Calculations on a C atom (in C6H16HfN2; bonded to 3 H and N; C-N 1.47 Å) of reacted Hf(NEtMe)4 (split into C6H16HfN2 (on O and Si) and 2 × C3H8N (on Si)) on dried a-SiO2 with strained, exposed Si atoms and 1.4 free OH groups per nm² (adsorbed at an areal density of 0.69/nm²) with HSE06 ΔSCF on r2SCAN+rVV10 geometries (remark: not checked against measurements; one small patch, and a learned potential made the glass; the surface is metastable, as it has a lower form; other products may be lower) yield a carbon 1s core-electron binding-energy shift relative to C bonded to 3 H and N in gaseous Hf(NEtMe)4, averaged over 4 such atoms of -0.14 eV.